## Cr1 Hf2 N3 [Immm], (001)-plane biaxial strain: +1.5%, cell clamped out of plane
r2SCAN results
electronic DOS in a window of about ±0.2 eV centered on the Fermi energy: 0.253 states/eV per atom
spin polarization near E_F: -5.17 %
maximum spin magnetic moment on a single atom: 2.780 μB
average in-plane normal stress (+ tensile, − compressive): 8.295 GPa

## Li1 O4 Rb7 [P-43m]
HSE06 results
remark: doubtful: the cell and its end members may not have kept one structure
mixing enthalpy with respect to Fm-3m Li2O and Fm-3m Rb2O: 159.7 meV per atom

## ZrTaAg [P4/nmm]
PET-OMAD-S (machine-learned potential) results
lowest zone-center optical phonon frequency (negative if imaginary): 78.73 1/cm

## Sr2MnO3 [Immm], +1% uniaxial strain along [010], other dimensions held
SevenNet-0 (machine-learned potential) results
remark: without LO-TO splitting
highest-frequency Γ mode without LO–TO splitting: 416 1/cm

## C2 Ta3 V1 [Pm]
r2SCAN results
calculated density: 13.03 g cm⁻³
nearest-neighbor distance averaged over all atoms: 2.121 angstrom
lattice parameter a: 4.856 angstrom
cell parameter along the b axis: 3.069 angstrom
lattice constant c: 5.284 angstrom
angle β between the conventional lattice vectors a and c: 90.47 degrees

## 1T-NbSe2, -0.75% strain applied along the [1-100] axis
HSE06+D3(BJ) results
electronic DOS in a window of about ±0.2 eV centered on the Fermi energy: 0.412 states/eV per atom
mean Fermi speed: 6.580 10⁵ m/s
E_strain: 0.585 meV per atom
applied uniaxial stress (σ > 0 for tension): -1.175 GPa

## Co3 Fe2 Pt1 [P4mm]
SevenNet-0 (machine-learned potential) results
remark: doubtful: it relaxed to a cell whose proportions differ from the given one's by over 8%
polycrystalline shear modulus in the Voigt-Reuss-Hill approximation: 78.83 GPa
Young's modulus (Voigt–Reuss–Hill average): 194.8 GPa
elastic stiffness constant C11: 220.3 GPa
elastic stiffness constant C12: 37.58 GPa
elastic stiffness constant C13: 97.97 GPa
elastic stiffness constant C33: 201.9 GPa

## In1 O4 Rh1 [P2_1/c]
LDA results
electronic DOS in a window of about ±0.4 eV centered on the Fermi energy: 0.657 states/eV per atom